{"formula": "Pb₃Mn₃P₂TeO₁₄", "sg": "P321", "xc": "M06-SX", "remark": "not the ground state", "calculated maximum gap around the Fermi energy [eV]": 3.951, "calculated gap between the highest occupied and lowest unoccupied levels [eV]": 3.951, "maximum local spin moment [Bohr magnetons]": 4.593}